Computed values

Compound	Symmetry	Case	Functional	Remark	Specific surface energy [J m-2]
(203) Al5Mn4 surface	C2/m, no. 12	-	r²SCAN	-	1.65
(100) epsilon-Al8Fe5 surface	-	-	r²SCAN	-	1.64
(22-1) C6H14N4 surface	C2/c, no. 15	-	r2SCAN+rVV10	-	0.15
(011) Fe4Mn surface	Fmmm, no. 69	-	r²SCAN	-	2.22
(130) Ru5Si3Zr2 surface	Cmc2_1, no. 36	-	r²SCAN	-	2.50
(001) farringtonite trimagnesium phosphate surface	-	-	r²SCAN	-	0.96
(10-10) GeMg3Rh3 surface	R-3m, no. 166	-	r²SCAN	-	1.64
(321) CaIn surface	Pm-3m, no. 221	-	r²SCAN	perhaps lowered by a distortion	0.73
(113) Cr2Zr surface	Cmcm, no. 63	-	r²SCAN	-	2.07
(111) Ni2Sc2Sn surface	Cmmm, no. 65	ISPIN = 1	r²SCAN	-	1.27
(023) As2Ba2Cd surface	Cmc2_1, no. 36	-	r2SCAN+rVV10	may be polar	0.73
RbBiO2	C2/c	(130) surface	r²SCAN	-	0.27
(110) HfO5Y2 surface	Cmcm, no. 63	-	r²SCAN	-	0.89
(132) Ga5Ni3Sc2 surface	Cmc2_1, no. 36	ISPIN = 1	r²SCAN	-	1.41
(110) BaLa2S4 surface	I-42d, no. 122	-	r²SCAN	-	0.71
(110) Cs4F12Hg3K surface	Im-3m, no. 229	-	r²SCAN	-	0.34
(110) orthorhombic copper zinc silicon sulfide surface	-	-	r2SCAN+rVV10	-	0.50
(01-12) rhombohedral Cu9S5 surface	-	-	r²SCAN	perhaps lowered by a distortion	0.14
(01-12) Cu2GaSc3 surface	P-3m1, no. 164	-	r²SCAN	-	1.49
(20-1) Ba5Bi2O2 surface	C2/m, no. 12	-	r2SCAN+rVV10	-	0.49
(102) chalcopyrite cadmium tin arsenide surface	-	-	r2SCAN+rVV10	-	0.70
(101) Cu2STe surface	P-4m2, no. 115	-	r²SCAN	-	0.40
Co8Zn	I4/mmm	(110) surface	r²SCAN	-	2.15
(113) B2FeMn surface	Amm2, no. 38	-	r²SCAN	-	2.73
(100) BCa2ClN2 surface	Pnma, no. 62	-	r²SCAN	-	0.39
(105) As2Pd2Sr surface	I4/mmm, no. 139	-	r²SCAN	-	0.72
(211) GeOs surface	P2_13, no. 198	-	r²SCAN	may be polar	1.84
(0001) C2NbTi3 surface	R-3m, no. 166	-	r²SCAN	-	1.98
(111) AgAl12Er4 surface	Im-3m, no. 229	-	r²SCAN	-	1.24
(10-10) As7Cu9Mn3Nd2 surface	P-6, no. 174	-	r²SCAN	-	0.97
(120) Ba3OSb2 surface	Pbam, no. 55	-	r²SCAN	-	0.56
(10-14) GdGeZn surface	P6_3/mmc, no. 194	-	r²SCAN	-	1.16